{"formula": "one Sr atom on free-standing monolayer 1H-MoTe2 with one Te vacancy in the upper face", "case": "where it lands from above, in a periodic sheet of 62 atoms", "xc": "HSE06+rVV10 on r²SCAN+rVV10 geometries", "ε_HOMO relative to E_vac on the atom's side [eV]": -4.78, "LUMO energy relative to the vacuum level on the atom's side [eV]": -3.37}